Calculated properties

| Formula | Space group | System | Theory | Remark | Result |
|---|---|---|---|---|---|
| fragmentation of surface-bound Ta(CH₃O)₄ into Ta(CH₃O)₃ and CH₃O adsorbates on Al-terminated Al₃Ta(110) after preadsorption of 10.8 × 10¹⁴ O atoms/cm² | - | in-plane cell area 1.4 nm² | r2SCAN+rVV10//rev-vdW-DF2 | the same calculation in rev-vdW-DF2 missed its lab check on clean surfaces' barriers; the layer has a lower arrangement that the search missed; the barrier may be too high, as the path starts above the reactants' lowest state; the saddle has no imaginary mode on a rigid slab; the surface itself rearranges; counts from the reactant's rearranged layer; the barrier may be too low, as DFT didn't follow the whole path | transition-state energy relative to that on the clean surface, both referenced to the gas phase -0.28 eV |
| Ge(100)-(2×1):Br with one Br per dimer atom | - | etch step (*Ge)2(*GeBr)GeBr + HF(g) → (*Ge)2GeBrF + *GeHBr (HF breaking the Ge-Ge dimer bond), simulation cell of 1.28 nm² | HSE06-D3(BJ)//r2SCAN+rVV10 | r2SCAN+rVV10 missed its lab check on barriers | E_act (adsorbed reactants → TS) 1.91 eV; transition-state energy minus the sum of the isolated reactant energies 1.73 eV; reverse activation energy 1.09 eV; effective barrier (largest energy rise from an earlier to a later state along the pathway) 1.91 eV |
| amorphous mixed oxide of indium, gallium and zinc in the atomic proportions 10:1:1 | - | O atom (bonded to 3 In; 3.34 Å from the defect) at interstitial H (charge -1; as H on metal; nearest metals In at 1.8 Å, In at 2.8 Å, Zn at 2.9 Å, Ga at 3.2 Å and In at 3.2 Å) | LAK on r2SCAN geometries | such values missed their lab check; a learned potential made the glass; usually not the lowest form at this charge; includes a lasting rearrangement of the glass | ¹⁷O quadrupolar coupling constant C_Q 4.76 MHz |
| amorphous SiO₂ surface carrying 4.1 × 10¹⁴ OH/cm² | - | band of the Si-O stretch of OH bonded to Si (mixed with the bend of OH bonded to Si; motion of the slab's own bonds; the higher in wavenumber of 2 such; one mode per cell) at the reacting site before the step O-H* + SiMe3(OEt) → O-SiMe2(OEt)* + CH4, in-plane cell area of 1.5 nm² | PBEsol | not checked against measurements; one small patch, and a learned potential made the glass | out-of-plane IR intensity per cell 0.0 km/mol |
| NH₂/NH-terminated β-Si₃N₄(0001) (6.0 NH₂/nm², 6.0 NH/nm²) | - | etch step (*N)2(*NH)SiCl + HF(g) + H2O(g) → (*N)2SiClF···*NH2 + H2O(g) (HF adding across the Si-N back bond (to *NH), with H2O as the proton's relay), simulation cell of 1.50 nm² | transition-state theory on r2SCAN+rVV10 | this method missed its lab check on barriers | log10 of the forward rate constant (s⁻¹) at 25 °C, starting from the adsorbed reactant -15.2; log10 of the forward rate constant (s⁻¹) at 250 °C, starting from the adsorbed reactant -3.3; log10 of the forward rate constant (s⁻¹) at 600 °C, starting from the adsorbed reactant 3.0 |
| thermal ALD of RuAl on Al/Ru-terminated RuAl(110) using Ru₃(CO)₁₂ and then AlH(CH₃)₂ | - | doses: 10 Pa for 2 s then 100 Pa for 10 s, with 5 s purges | a mean-field microkinetic model on optB88-vdW//rev-vdW-DF2 (worse than guessing on published processes) | this model missed its lab check; growth from the precursor alone may be false; the model has no sink for the precursor's carbon, so any that stays limits growth; saturation is unsure, as dense layers rebuild the surface; no growth of RuAl, with solid C favoured; that may be false, as this functional puts deposition too far uphill; not yet steady | net Al GPC at 200 °C 0.027 atoms/nm²; net Ru GPC at 200 °C 0.00 atoms/nm²; net Al GPC at 300 °C 0.0082 atoms/nm²; net Ru GPC at 300 °C 0.00 atoms/nm² |
| cubic Y₂O₃ | Ia3̄ | complex of a germanium-for-yttrium substitution and a germanium-for-yttrium substitution (Ge_Y–Ge_Y), charge -2, on the Y site with 6 O at 2.25 to 2.33 Å and the Y site with 6 O at 2.28 Å, atom: Ge with 3 O at 1.86 to 2.10 Å, part of the defect | PBEsol ΔSCF on r2SCAN geometries | such values missed their lab check | Ge 2p XPS chemical shift vs. Ge on the Y site (q = +1) -2.37 eV |
| gaseous HfCl2(NH2)2 | - | name: diamidodichlorohafnium | binary-encounter-Bethe (BEB) theory on G0W0 levels//ωB97X-D3(BJ) | not checked against measurements | total electron ionization cross section at 100 eV 16.3 Å²; total electron ionization cross section at 200 eV 12.8 Å²; total electron ionization cross section at 500 eV 7.44 Å²; total electron ionization cross section at 1000 eV 4.49 Å² |
| reaction Co(tmeda)Cl2(g) + CH3OH(g) → Co(s) + CH3N(CH3)CHCHN(CH3)CH3(g) + HCHO(g) + H2(g) + 2 HCl(g) | - | tmeda: tetramethylethylenediamine | RPBE//rev-vdW-DF2 | this method missed its lab check, putting depositions too far uphill | electronic energy of reaction 2.47 eV; Gibbs free energy change at 200 °C for gaseous reactants and products each at 1 bar -0.06 eV; Gibbs free energy change at 300 °C for gaseous reactants and products each at 1 bar -0.47 eV; Gibbs free energy change at 400 °C for gaseous reactants and products each at 1 bar -0.89 eV |
| ScAl | Pm-3m | free-standing 1.32 nm diameter [100] nanowire, 24 atoms per repeat, as Al12Sc12 | RPBE on rescaled r2SCAN geometries | not checked against measurements | E − E_bulk per atom at 0 K 0.486 eV per atom; energy relative to bulk, normalised to the nominal surface area (T = 0 K) 1.31 J m-2 |
| a-Ga-Zn-O (cation ratio Ga:Zn = 1:5) | - | O vacancy with one H 3.4 Å away (charge 0; as H on metal; the missing O was bonded to 1 Ga and 3 Zn; the metals nearest to the vacant site are Ga at 1.6 Å, Zn at 1.9 Å, Zn at 2.4 Å, Zn at 2.5 Å and Zn at 3.3 Å) | r2SCAN | not checked against measurements; a learned potential made the glass; the structure isn't a minimum in HSE06; this form is never the stable one in HSE06 | RMS field spread σB of the whole In, Ga and H EPR hyperfine pattern about its center of gravity 48.8 mT; RMS field spread σB of the whole In, Ga and H EPR hyperfine pattern about its center of gravity (largest single-nucleus contribution excluded) 0.2 mT; spin participation number divided by the number of atoms in the cell (N ≈ 150) 0.054 |
| PtAl₂ intermetallic | Fm3̄m | Mg dissolved, Δμi ≤ 0 and vacancy E_f ≥ 0 as the only bounds on the rich limits, no limits from other compounds | r2SCAN | this method missed its lab check | equilibrium activation energy Q for diffusion via Al vacancies in the Pt-rich limit, measured from its lowest-energy site 1.94 eV; equilibrium activation energy for diffusion by the Al vacancy mechanism, relative to its most stable site (Al-rich limit) 3.39 eV |
| NH₂ adsorption on AlN(0001) with F coverage of three quarters relative to the top Al atoms | - | intact molecule, surface coverage 1.00 nm^-2 | HSE06-D3//r2SCAN+rVV10 | not checked against measurements; the slab has an unscreened polarization field; a bond of the surface opens | ΔE_ads (negative means binding) -2.31 eV |
| hydrogen abstraction from H₂O₂* by acac*, yielding OOH* and Hacac*, on Cu(111) | - | Hacac: acetylacetone (enol), acac: acetylacetonate | harmonic transition-state theory on RPBE//rev-vdW-DF2 | - | base-10 logarithm of the per-site reverse rate constant in s⁻¹ at 300 °C and unit coverages 9.9 |
| IrCl3 adsorbed on Si-terminated IrSi(011) (axes b < a < c) precovered with 7.6 CH3 per nm² | - | in-plane cell area 1.57 nm² | RPBE//rev-vdW-DF2 | the same calculation in rev-vdW-DF2 missed its lab check on clean surfaces; the layer rearranges into a higher form than its reference, and a lower one may exist; it may split as it lands; a bond is so stretched that an adsorbate may be little more than its pieces; an adsorbed state may be short-lived | adsorption energy relative to that on the clean surface (positive = destabilized) 3.45 eV |
| α-Al₂O₃ | R3̄c | hafnium-for-aluminum substitution (Hf_Al), q = -1, n_def = 1 × 10²⁰ cm⁻³, no scattering by free carriers | HSE06 (partly with r2SCAN force constants) + T-matrix and Boltzmann transport | the same calculation in r2SCAN missed its lab check on dopants that give free carriers; the defect's scattering is probably a little low; may not be converged in the phonon mesh | phonon thermal conductivity normal to the c-axis at 300 K 22.3 W/m·K; κL ∥ c at 300 K 23.0 W/m·K |
| a-In-Ga-O (cation ratio In:Ga = 2:1) | - | O atom (bonded to 1 In and 2 Ga; 2.71 Å from the defect) at interstitial H (charge -1; as a hydroxyl; nearest metals In at 2.6 Å, In at 2.6 Å, In at 2.6 Å, Ga at 2.8 Å and In at 2.9 Å) | r2SCAN | not checked against measurements; a learned potential made the glass; it may ionize in a larger cell; metals trap two of the electrons, and in HSE06 such forms are almost never as stable as charge +1; without the cell's charged background, about 0.2 eV higher per unit of positive charge; with the core hole its sign may differ | initial-state contribution to the O 1s binding energy shift from the average over O atoms in the defect-free film -0.41 eV; initial-state contribution to the O 1s binding energy shift, referenced to the same atom with no defect present -0.14 eV |
| an S vacancy with added H near the interface of h-BN on monolayer MoS2 | - | 1.5 Å into the monolayer MoS2 from interface 1 | HSE06+D3(BJ) | one site in one model; the defect moves or rebonds away from this site; includes a wider rearrangement of the stack; not checked against measurements | binding energy (positive if bound) relative to interstitial H 0.5 Å into the h-BN (Fermi level at the VBM of monolayer MoS2) 0.50 eV; binding energy (positive if bound) relative to interstitial H 0.5 Å into the h-BN (Fermi level at mid-gap of monolayer MoS2) 0.87 eV |
| baddeleyite-type HfO₂ | - | complex of a carbon-for-oxygen substitution and a calcium-for-hafnium substitution (C_O–Ca_Hf), q = +2, 3-fold coordinated O site, host O–Hf bond lengths 2.04–2.14 Å | r2SCAN | - | Bader charge of one O atom 1.6 Å from the defect center -1.30 e; Bader charge of one O atom 2.0 Å from the defect center -1.28 e; Bader charge of one O atom 2.3 Å from the defect center -1.36 e; Bader charge of one O atom 2.4 Å from the defect center -1.30 e; Bader charge of one Hf atom 2.7 Å from the defect center 2.60 e; Bader charge of one Hf atom 2.9 Å from the defect center 2.58 e |
| the reaction CH3CH2CH2C* → CH3CH2CHC* + H* on Co/Si-terminated CoSi2(110) | - | - | optB88-vdW//rev-vdW-DF2 | the same calculation in rev-vdW-DF2 missed its lab check | activation energy from the adsorbed reactant 0.90 eV |
| second intermediate in the aqueous oxidation of the Al-N bond of AlCl₂(H₂O)-NH₂ (a cluster model of AlN) by Br₂ | - | 3 further explicit waters, etchant at 1 mol/L, multistep oxidation; at this point: with the bond whole and no new group other than water on the metal after the oxidant has split | ωB97M-V/SMD//B3LYP-D4 | - | Al(central)–N(leaving) Wiberg index 0.33; partial charge on the central Al from IAO population analysis 1.19 e; IAO partial charge of the leaving nitrogen atom -0.68 e |
| rutile TiO₂ | P4₂/mnm | osmium-for-titanium substitution (Os_Ti), charge -1, spin 1/2, about C2h symmetry, nucleus: Ti with 6 O at 1.93 to 2.03 Å, 3.58 Å from the atom with the most spin, mean of 4 alike | PBEsol on HSE06 geometries | not checked against measurements | quadrupole coupling constant eQV_zz/h for titanium-47 -17.1 MHz |
| hexagonal La₂O₃ | - | complex of a germanium-for-lanthanum substitution and a silicon-for-lanthanum substitution (Ge_La–Si_La), charge -1, spin 1/2, about C1 symmetry, nucleus: La with 7 O at 2.36 to 2.80 Å, 3.41 Å from the atom with the most spin | HSE06 | this charge is never the stable one; the isotropic part lacks core polarization | isotropic part of the ¹³⁹La hyperfine tensor -9.28 MHz; ¹³⁹La dipolar hyperfine term A_dip (A∥ = A_iso + 2A_dip) 2.98 MHz |
| gaseous MgCl(NiPr2) | - | name: chloro(diisopropylamido)magnesium | binary-encounter-Bethe (BEB) theory on Hartree-Fock orbitals with an ωB97M-V threshold | not checked against measurements | total electron ionization cross section at 8 eV 0.0964 Å²; total electron ionization cross section at 10 eV 0.549 Å²; total electron ionization cross section at 12 eV 1.07 Å²; total electron ionization cross section at 15 eV 3.24 Å²; total electron ionization cross section at 20 eV 8.50 Å²; total electron ionization cross section at 30 eV 16.1 Å² |